- hydroxylated α-cristobalite SiO$_2$(101) (single silanols, 4.9 OH/nm²), band of the bend of OH bonded to Si (mixed with the Si-O stretch of OH bonded to Si; motion of the slab's own bonds; the lower in wavenumber of 2 such; one mode per cell) at the reacting site before the step In-O-H* + HfCl4 → In-O-HfCl3* + HCl (earlier: InMe3 binds at O-H and loses Me as CH4, then H2O replaces the grafted group's Me with OH, releasing CH4 (twice)), supercell cross-section 1.6 nm²: rev-vdW-DF2 (remark: such values missed their lab check in r2SCAN+rVV10) harmonic frequency 854 cm^-1
- wurtzite AlN [P63mc], interstitial N next to interstitial N, charge +2, Cs symmetry, local vibrational mode: the 2nd highest of 4, shared by the defect's N and N: RPBE at r2SCAN's lattice harmonic vibrational frequency 1327 cm^-1
- wurtzite GaN [P63mc], B on Ga's site next to a vacancy of N, charge +1, C3v symmetry, local vibrational mode: the 2nd highest of 5, mostly of atoms other than the defect's B: r²SCAN harmonic vibrational frequency 805 cm^-1
- pristine Mo(110), band of the antisymmetric deformation of CH3 bonded to Ga and Mo (the higher in wavenumber of 2 such; one mode per cell) at the reacting site after the step GaMe3 → GaMe2* + Me*, supercell cross-section 1.1 nm²: rev-vdW-DF2 (remark: such values missed their lab check in r2SCAN+rVV10; the product may have lower forms) harmonic frequency 1375 cm^-1
- β-Si$_3$N$_4$(0001) surface terminated with 6.0 NH$_2$ and 6.0 NH per nm², band of the twist of CH2 bonded to two C (mixed with the bend of NH bonded to two Si; the lower in wavenumber of 2 such; one mode per cell) at the reacting site after the step Ru(chd)(CO)3 → Ru(chd)(CO)2* + CO (chd = 1,3-cyclohexadiene), supercell cross-section 1.5 nm²: GGA-PBEsol (remark: such values missed their lab check in r2SCAN+rVV10; the product may have lower forms) harmonic frequency 1143 cm^-1
- amorphous InGaZnO4 with 6.9 OH per nm², band of the bend of OH bonded to Ga and In (mixed with the bend of OH bonded to two Zn; the 3rd highest in wavenumber of 4 such; one mode per cell) at the reacting site before the step O-H* + O-WF5* → (O)2WF4* + HF (earlier: WF6 binds at O-H and loses F as HF), 1.2 nm² cell: GGA-PBEsol (remark: such values missed their lab check in r2SCAN+rVV10; one small patch, and a learned potential made the glass) harmonic frequency 887 cm^-1
- (NH$_2$ + H)/Si(100)-(2×1) with one pair on every dimer and all pairs oriented alike along the row, band of the rock of CH3 bonded to Si (the 3rd highest in wavenumber of 3 such; one mode per cell) at the reacting site after the step N-H* + SiMe3(NMe2) → N-SiMe3* + HNMe2, supercell cross-section 1.2 nm²: GGA-PBEsol (remark: the product may have lower forms) harmonic frequency 631 cm^-1
- hexagonal La$_2$O$_3$(0001) hydroxylated to 10.0 OH groups per nm², band of the O-H stretch of weakly hydrogen-bonded OH bonded to three La (the lower in wavenumber of 2 such; one mode per cell) at the reacting site after the step O-H* + HfCl4 → O-HfCl3* + HCl, supercell cross-section 1.2 nm²: GGA-PBEsol (remark: such values missed their lab check in r2SCAN+rVV10; one of several forms of this termination; the product may have lower forms) harmonic frequency 3484 cm^-1
- pristine Ru(0001), band of the bend of CH bonded to two C and Ru (mixed with the C-C stretch of CH bonded to two C and Ru; the 4th highest in wavenumber of 7 such; one mode per cell) at the reacting site after the step C5H5* → C5H4* + H* (earlier: Cp is adsorbed alone), supercell cross-section 1.0 nm²: rev-vdW-DF2 (remark: such values missed their lab check in r2SCAN+rVV10; the product may have lower forms) harmonic frequency 939 cm^-1
- 4H-silicon carbide, magnesium-titanium pair (Mg$_\text{Si}$–Ti$_\text{Si}$), 4H polytype, charge -2, C1 symmetry, local vibrational mode: the highest of 5, mostly of atoms other than the defect's Mg: RPBE at r2SCAN's lattice (remark: may lie within the host's longitudinal optical band) harmonic vibrational frequency 958 cm^-1
- bare anatase TiO$_2$(101), band of the Mo-O stretch of O bonded to Mo and Ti (one mode per cell) at the reacting site before the step MoO2Cl* → MoO2* + Cl* (earlier: MoO2Cl2 dissociates at its bond to Cl), supercell cross-section 1.2 nm²: rev-vdW-DF2 (remark: such values missed their lab check in r2SCAN+rVV10) harmonic frequency 856 cm^-1
- pristine W(110), band of the twist of CH2 bonded to C and S (mixed with the rock of CH3 bonded to C; one mode per cell) at the reacting site after the step EtSH → SEt* + H* (EtSH dissociates at a bond to H), supercell cross-section 1.1 nm²: GGA-PBEsol (remark: such values missed their lab check in r2SCAN+rVV10; the product may have lower forms) harmonic frequency 959 cm^-1
- tetragonal HfSiO$_4$ (hafnium silicate) [#141], nitrogen-phosphorus pair (N$_\text{O}$–P$_\text{Si}$), charge 0, Cs symmetry, local vibrational mode: the highest of 2, mainly a stretch of P-N: HSE06 at r2SCAN's lattice (remark: its lab check passed, but had no case like this) harmonic vibrational frequency 1208 cm^-1
- beta-gallium oxide [#12], indium-silicon pair (In$_\text{Ga}$–Si$_\text{Ga}$), charge +1, at a 6-fold site of Ga and a 4-fold site of Ga, C1 symmetry, local vibrational mode: the highest of 4, mainly a stretch of O-Si: PBEsol at r2SCAN's lattice (remark: its lab check passed, but had no case like this) harmonic vibrational frequency 885 cm^-1
- pristine Rh(111), band of the antisymmetric C-H stretch of CH3 bonded to C (the highest in wavenumber of 3 such; 2 modes per cell) at the reacting site after the step ZnEt2 → ZnEt* + Et*, supercell cross-section 1.0 nm²: rev-vdW-DF2 (remark: such values missed their lab check in r2SCAN+rVV10; the product may have lower forms) harmonic vibrational frequency (intensity-weighted average) 2964 cm^-1
- AlAs (aluminum arsenide), oxygen-hydrogen pair (O$_\text{As}$–H$_\text{i}$), charge +2, Cs symmetry, local vibrational mode: the 2nd highest of 7, a bend or wag of H across its bond to O: PBEsol at r2SCAN's lattice harmonic wavenumber for a supercell of 64 lattice sites with single-k-point sampling 1044 cm^-1
- clean ($\bar{1}$11) surface of ZrO$_2$ in the monoclinic phase, band of the C-H stretch of CH3 bonded to N (the higher in wavenumber of 2 such; one mode per cell) at the reacting site after the step SiMe3(NMe2) → SiMe3* + NMe2*, supercell cross-section 1.3 nm²: rev-vdW-DF2 (remark: such values missed their lab check in r2SCAN+rVV10; the product may have lower forms) harmonic frequency 2919 cm^-1
- 2H-MoS2 [P63/mmc], F on S's site next to O on S's site, 2H polytype, at the measured lattice, charge +1, C3v symmetry, local vibrational mode: the highest of 3, shared by the defect's F and O: GGA-PBEsol harmonic vibrational frequency 559 cm^-1
- a-HfO$_2$ (6.7 OH/nm²), band of the symmetric Hf-O stretch of OH bonded to two Hf (2 modes per cell) at the reacting site after the step O-H* + HfCl4 → O-HfCl3* + HCl, supercell cross-section 1.2 nm²: r2SCAN+rVV10 (remark: such values missed their lab check in r2SCAN+rVV10; one small patch, and a learned potential made the glass; the product may have lower forms; less sure, as it couples to atoms that were held) harmonic vibrational frequency (intensity-weighted average) 458 cm^-1, harmonic frequency with H replaced by D 453 cm^-1
- bixbyite In2O3 [Ia-3], F on O's site next to Si on In's site, charge +2, C1 symmetry, local vibrational mode: the 5th highest of 5, in a phonon gap: r²SCAN (remark: its lab check passed, but had no case like this; may lie within the host's longitudinal optical band) harmonic vibrational frequency 270 cm^-1, harmonic vibrational frequency with silicon-30 substituted for the defect's silicon-28 atom 269 cm^-1
- ordered Hf$_{0.5}$Zr$_{0.5}$O$_2$ [#7], carbon-yttrium pair (C$_\text{O}$–Y$_\text{Zr}$), polar orthorhombic phase, Hf and Zr in alternate (001) planes, charge +2, at a 4-fold site of O, C1 symmetry, local vibrational mode: the highest of 2: RPBE at r2SCAN's lattice (remark: its lab check passed, but had no case like this) harmonic vibrational frequency 1028 cm^-1
- clean Si$_{0.75}$Ge$_{0.25}$(001)-2×1, band of the rock of AsH2 bonded to Si (one mode per cell) at the reacting site after the step AsH3(g) → AsH2* + H* (at the two atoms of one dimer (bare Si and bare Si)), supercell cross-section 2.4 nm²: GGA-PBEsol (remark: the product may have lower forms) harmonic frequency 603 cm^-1
- hydroxylated (0001) surface of α-Al$_2$O$_3$ at a bridging OH coverage of 15.3 nm⁻², band of the rock of CH3 bonded to Si (mixed with the antisymmetric Si-C stretch of CH3 bonded to Si; the 3rd highest in wavenumber of 3 such; one mode per cell) at the reacting site before the step O-SiMe3* + ZnEt2 → O-ZnEt* + SiMe3Et (earlier: SiMe3(NMe2) binds at O-H and loses NMe2 as HNMe2), supercell cross-section 1.4 nm²: r2SCAN+rVV10 (remark: such values missed their lab check in r2SCAN+rVV10) harmonic frequency 661 cm^-1
- GaSb (gallium antimonide), vacancy-hydrogen pair (v$_\text{Ga}$–H$_\text{i}$), charge -2, C3v symmetry, local vibrational mode: the highest of 2, mainly a stretch of Sb-H: RPBE at r2SCAN's lattice harmonic wavenumber for a supercell of 64 lattice sites with single-k-point sampling 1753 cm^-1